DFT results

Task: estimate the r2SCAN result for a neutral Co vacancy defect in spinel CoRh2S4 (Co-rich).
Answer: formation energy of the unrelaxed defect 1.94 eV

Task: estimate the r2SCAN+rVV10 with HSE06 band edges result for a Bi-on-Ba antisite defect in orthorhombic Ba2BiInS5 in Cmc2_1, #36 (site 4a at 0 0.11 0).
Answer: transition level ε(+/0) measured from the VBM 1.91 eV and transition level ε(+/0) measured down from the CBM 0.37 eV

Task: estimate the r2SCAN result for a neutral La vacancy in LaPt2B in P6222 (La-rich).
Answer: defect formation energy 3.83 eV

Q: What does PBE0 give for Al on Zr's site next to Mg on Hf's site in HfZrO4 in Pc (an ordered alloy) (remark: the host may rearrange around Al_Zr–Mg_Hf(-1); Al_Zr–Mg_Hf can rearrange into a lower defect)?
A: The metastable transition level ε(-/2-) measured from the VBM is 1.95 eV.

Task: estimate the r2SCAN+rVV10 result for a hexagonal In2Bi(11-20) slab in P6_3/mmc, #194 (In2Bi termination above In2Bi).
Answer: outward relaxation of surface In atoms relative to the slab center -0.03 angstrom and outward relaxation of surface Bi atoms relative to the slab center -0.05 angstrom

Task: estimate the HSE06 result for interstitial H in Y6MoO12 in R-3 (remark: further charges may be stable).
Answer: ZPL (h⁺ capture at q = 0) 2.92 eV, Franck–Condon shift for hole capture at charge 0 1.10 eV, average phonon energy for hole capture in charge state 0 75 meV, lower bound to the Huang-Rhys S factor for hole capture at a centre in charge state 0 14.7, classical hole capture barrier from the configuration coordinate diagram (initial charge 0) 0.75 eV and emission peak energy for radiative hole capture in charge state 0 1.82 eV

Task: estimate the r2SCAN result for a dilute Si solute in Ru3IrO8 in Immm (remark: it replaces Ir; with a chemical potential of -0.73 eV for the replaced atom).
Answer: E_sol relative to the pure solute element -5.51 eV

Task: estimate the r2SCAN+rVV10 with HSE06 band edges result for Ba on K's site in RbKS in Pnma (in the growth that favours it most).
Answer: defect formation enthalpy with the Fermi energy at midgap -0.28 eV